Calculations on KTlCdSnS4 in I222 with DFT (r2SCAN) yield a ΔEf of -0.81 eV per atom.